| Crystal | Symmetry | Case | Functional | Remark | Result |
|---|---|---|---|---|---|
| the gas-phase dissociation W(C6H6)(CO)3 → W(CO)3 + C6H6 | - | - | r2SCAN-D4//ωB97X-D3(BJ) | not checked against measurements | ΔE_diss(0 K) 3.24 eV |
| monoclinic HfO2 | P21/c | Co_Hf center, charge -1, spin 2, about C1 symmetry, nucleus: O with 1 Co at 1.92 Å and 2 Hf at 2.04 to 2.12 Å, 1.92 Å from the atom with the most spin | r2SCAN on HSE06 geometries | in a test radical the isotropic part was over 25% off the all-electron value | ¹⁷O hyperfine coupling (Axx + Ayy + Azz)/3 -21.6 MHz; ¹⁷O anisotropic HFCC A_aniso (A∥ = A_iso + 2A_aniso) -4.48 MHz |
| HCOOH* → HCO* + OH* on Ir(111) precovered with 11.6 F atoms/nm² | - | lateral cell area: 1.03 nm² | harmonic transition-state theory on optB88-vdW//rev-vdW-DF2 | the same calculation in rev-vdW-DF2 missed its lab check on clean surfaces' barriers | log10 k_fwd (s⁻¹) at 200 °C 5.2; log10 k_fwd (s⁻¹) at 300 °C 6.4; log10 k_fwd (s⁻¹) at 400 °C 7.3; 300 °C reverse rate constant per site at unit coverages, log10(k/s⁻¹) 9.7 |
| free-standing (010) slab of monoclinic (P21/c) ZrO2 with 7 cation layers | - | adsorbate-free | one-shot HSE06 on r2SCAN+rVV10 orbitals and geometries | this method missed its lab check; the k-mesh can miss a band edge | ionization energy from the bulk VBM averaged over both surfaces 8.81 eV |
| CH2NH2* dissociation into CH2* and NH2* on Mo(321) | - | - | r2SCAN+rVV10//rev-vdW-DF2 | not checked against measurements | surface reaction energy ΔE, each adsorbate in its own cell -1.30 eV |
| amorphous oxide of In and Zn in the atomic ratio 1:3 | - | O atom (bonded to 2 In and 2 Zn; 2.99 Å from the defect) at an O vacancy (charge +2; the missing O was bonded to 3 In and 1 Zn; nearest metals Zn at 1.7 Å, In at 2.6 Å, In at 2.7 Å, In at 2.8 Å and Zn at 3.2 Å) | DFT-r2SCAN | such values missed their lab check; a learned potential made the glass; includes a lasting rearrangement of the glass | ¹⁷O quadrupole coupling constant (C_Q) -1.50 MHz; EFG tensor asymmetry 0.62 |
| rock salt AlN with Lu on 16.7% of the cation sites | - | stress-free, one quasi-random Al40Lu8N48 cell | r2SCAN+rVV10 | - | cell volume per cation 18.37 Å3 |
| amorphous InGaZnO4 of low density (5.53 g/cm³) | - | O atom (bonded to 1 Ga and 3 Zn; to 2 Ga and 2 Zn without the defect; 3.44 Å from the defect) at interstitial H (charge -1; as a hydroxyl; nearest metals In at 2.5 Å, Ga at 2.6 Å, In at 2.8 Å, In at 2.8 Å and Zn at 2.9 Å) | LAK on r2SCAN geometries | such values missed their lab check; a learned potential made the glass; it may ionize in a larger cell; metals trap two of the electrons, and in HSE06 such forms are almost never as stable as charge +1 | ¹⁷O quadrupole coupling constant (C_Q) -2.01 MHz |